First-principles data

At the r2SCAN ΔSCF on r2SCAN+rVV10 geometries level, a surface O atom (bonded to H and 3 Y; 0.2 Å above the adsorbate-free surface's top heavy atom) beside reacted EtOH (split into C2H5O (on Y) and H (on O)) on bare (111) surface of cubic bixbyite Y2O3 (at a coverage of 0.52/nm²) (remark: its lab check passed, but had no case like this; other products may be lower) shows an EB(O 1s) (adsorbate-free surface E_vac = 0, calibrated to one experimental line) of 536.50 eV, a ΔEB(O 1s) relative to the substrate line of 2.69 eV, an O 1s initial-state shift vs. the substrate line of 1.32 eV and an O 1s core-level shift from the substrate line (final-state part only) of 1.37 eV.
According to HSE06 ΔSCF on r2SCAN+rVV10 geometries, a surface O atom (bonded to H and 3 Hf; 1.1 Å below the adsorbate-free surface's top heavy atom) beside reacted PCl3 (split into Cl2P (on Hf and O) and Cl (on Hf)) on HfO2(-111) (monoclinic, hydroxylated, 2.3 terminal OH nm⁻² + 2.3 bridging OH nm⁻²) (at a coverage of 0.76/nm²) (remark: its lab check passed, but had no case like this; other products may be lower) has an EB(O 1s) (adsorbate-free surface E_vac = 0, calibrated to one experimental line) of 537.46 eV and a ΔEB(O 1s) relative to the substrate line of 2.27 eV.
At the PBEsol ΔSCF on r2SCAN+rVV10 geometries level, a surface O atom (bonded to 3 Ga; level with the adsorbate-free surface's top heavy atom) beside reacted Si2Cl6 (split into Cl4Si2 (on O) and 2 × Cl (on Ga)) on bare β-Ga2O3(010) (coverage 0.73 per nm²) (remark: its lab check passed, but had no case like this; the surface is metastable, as it has a lower form; other products may be lower) shows an EB(O 1s) (adsorbate-free surface E_vac = 0, calibrated to one experimental line) of 536.54 eV and a ΔEB(O 1s) relative to the substrate line of 0.11 eV.
At the r2SCAN ΔSCF on r2SCAN+rVV10 geometries level, an O atom (in C2H5OZn; bonded to C and Zn) of the adsorbed product of the step O-ZnEt* + N2O → O-Zn(OEt)* + N2 (earlier: ZnEt2 binds at O-H and loses Et as C2H6) on hydroxylated wurtzite ZnO(0001), with 5.6 bridging OH per nm² (coverage 0.92 per nm²) (remark: its lab check passed, but had no case like this; the slab has an unscreened polarization field; the slab's own field lowers the top's lines by roughly 0.2 eV against the substrate's; the product may have lower forms) shows an EB(O 1s) (adsorbate-free surface E_vac = 0, calibrated to one experimental line) of 533.70 eV, a ΔEB(O 1s) relative to the substrate line of 0.43 eV and an O 1s initial-state shift vs. the substrate line of -0.68 eV.
At the HSE06 ΔSCF on r2SCAN+rVV10 geometries level, a surface O atom (bonded to C and Si, and to Al of the adsorbate; 0.9 Å below the adsorbate-free surface's top heavy atom) beside reacted AlMe3 (split into C2H6Al (on O) and C2H6 (with CH3 from the slab, with no bond to the surface)) on α-cristobalite SiO2(101) surface with 4.9 OCH3 groups per nm² (at a coverage of 0.61/nm²) (remark: its lab check passed, but had no case like this; other products may be lower) shows an EB(O 1s) (adsorbate-free surface E_vac = 0, calibrated to one experimental line) of 538.23 eV and a ΔEB(O 1s) relative to the substrate line of 1.43 eV.
At the HSE06 ΔSCF on r2SCAN+rVV10 geometries level, an O atom (in C9H21O3Ti; bonded to C and Ti; one of 3 alike) of the adsorbed product of the step O-H* + Ti(OiPr)4 → O-Ti(OiPr)3* + iPrOH on Ge(100)-(2×1):H,OH with one of each on every dimer and all OH along the same edge of the row (at a coverage of 0.78/nm²) (remark: its lab check passed, but had no case like this; the product may have lower forms) shows an EB(O 1s) (adsorbate-free surface E_vac = 0, calibrated to one experimental line) of 535.84 eV.
According to PBEsol ΔSCF on r2SCAN+rVV10 geometries, a surface O atom (bonded to 2 La, and to C of the adsorbate; accepting an H bond from O; level with the adsorbate-free surface's top heavy atom) beside intact adsorbed hexafluoroacetylacetone (enol) on hydroxylated hexagonal La2O3(0001), with 10.0 OH per nm² (coverage 0.83 per nm²) (remark: its lab check passed, but had no case like this; one of several forms of this termination; the surface is metastable, as it has a lower form; a bond of the surface opens; a little less sure, as it converged slowly) has an EB(O 1s) (adsorbate-free surface E_vac = 0, calibrated to one experimental line) of 534.62 eV.
At the r2SCAN ΔSCF on r2SCAN+rVV10 geometries level, a surface O atom (bonded to H and 2 Al, and to Al of the adsorbate; level with the adsorbate-free surface's top heavy atom) beside the adsorbed product of the step O-AlMe(OiPr)* + H2O → O-Al(OH)(OiPr)* + CH4 (earlier: AlMe2(OiPr) monomer binds at O-H and loses Me as CH4) on hydroxyl-covered (0001) face of alpha-Al2O3 bearing 15.3 bridged OH groups per square nanometre (at a coverage of 0.73/nm²) (remark: its lab check passed, but had no case like this; the product may have lower forms) shows an EB(O 1s) (adsorbate-free surface E_vac = 0, calibrated to one experimental line) of 536.23 eV, a ΔEB(O 1s) relative to the substrate line of 1.99 eV, an O 1s initial-state shift vs. the substrate line of 1.25 eV and an O 1s core-level shift from the substrate line (final-state part only) of 0.74 eV.